compound, space group, case, theory, VBM depth below vacuum [eV]
Zn₃CdMgSe₅ (11-20), R3m, t_film = 4.1 Å, PBEsol, 5.96
MoWSe₄, Pmma, "two-dimensional crystal, thickness of 3 layers", PBE+D3(BJ), 4.91